Calculated properties

[DFT-HSE06] TaSn3S5Se3 (Pm) (remark: doubtful: it includes the strain energy of another functional's geometry): formation energy = -0.5 eV per atom
[vdW-DF3-opt2] Cu2ZrP2 (P-3m1) (remark: doubtful: it includes the strain energy of another functional's geometry): formation energy = -0.7 eV per atom
[r2SCAN+SOC] Ge4Sn3C (Pm): formation energy = 0.3 eV per atom
[RPA@r2SCAN] monoclinic Os2O5 (C2/m) (remark: doubtful: it includes the strain energy of another functional's geometry): formation energy = -0.8 eV per atom